formula & symmetry & case & theory & vacuum work function [eV] \\
\hline
Y4CSn2 & I4/mmm & (100) surface, 11.8 Å film & SG4 & 3.20 \\
CrIrNi & P21/m & (010) surface, 6.2 Å film & vdW-DF-cx & 5.05 \\
(110) ordered Ba$_{0.5}$Sr$_{1.5}$Zn surface & P4mm & 5.5 Å film & r²SCAN+SOC & 2.59 \\
(110) ScIrCoIn surface & F-43m & 6.7 Å film & GGA-PBEsol & 4.30 \\